With r2SCAN+D3(BJ), we obtain for B4N3Sb (space group Pmm2) an average DOS within approximately ±0.2 eV of the Fermi level of 0.271 states/eV per atom.